Computed values

| Compound | Symmetry | Method | ΔE_coh (AFQMC − DFT) [eV atom⁻¹] |
|---|---|---|---|
| mixed-valence perovskite CsAuBr3 | - | AFQMC on cohesion (against r²SCAN+rVV10) | -0.12 |
| tetragonal CsN3 | I4/mcm | AFQMC on cohesion (against r²SCAN) | -0.02 |
| NaAlTe2 | C2/m | AFQMC on cohesion (against r²SCAN) | 0.05 |
| BeSnAsP | Cc | AFQMC on cohesion (against r²SCAN) | 0.04 |
| alpha-quartz SiO2 | - | AFQMC on cohesion (against r²SCAN) | 0.00 |
| AgCuAl2S4 | I-4 | AFQMC on cohesion (against r²SCAN) | 0.05 |
| BaSrMgWO6 | F-43m | AFQMC on cohesion (against r²SCAN) | -0.01 |
| Ca2C3 | C2/m | AFQMC on cohesion (against r²SCAN) | -0.25 |